{"compound": "FeCo6", "space_group": "C2/m", "method": "r2SCAN", "largest local moment [Bohr magnetons]": 2.96, "volume magnetization μ0M [T]": 2.15, "magnitude of the spin polarisation P at the Fermi energy [%]": 69, "energy advantage of parallel spin alignment over the best alternative arrangement [meV per magnetic atom]": 174}
{"compound": "MgCu4Sn-type NdMgNi4", "method": "r2SCAN", "remark": "4f moments left out", "largest local moment [Bohr magnetons]": 0.22, "volume magnetization μ0M [T]": 0.09, "magnitude of the spin polarisation P at the Fermi energy [%]": 49, "energy advantage of parallel spin alignment over the best alternative arrangement [meV per magnetic atom]": 6}
{"compound": "Ba2Ir3O8", "space_group": "C2/m", "method": "r2SCAN", "largest local moment [Bohr magnetons]": 0.29, "volume magnetization μ0M [T]": 0.00}
{"compound": "YCrB4", "space_group": "Pbam", "method": "revTPSS", "largest local moment [Bohr magnetons]": 1.02, "volume magnetization μ0M [T]": 0.00, "magnitude of the spin polarisation P at the Fermi energy [%]": 0.00, "energy advantage of parallel spin alignment over the best alternative arrangement [meV per magnetic atom]": -72}